First-principles data

Crystal	Space group	Method	Remark	top zone-centre optical mode [cm^-1]
rhombohedral CdS4TeZn4	R3m	DFT (PBEsol)	without LO-TO splitting	334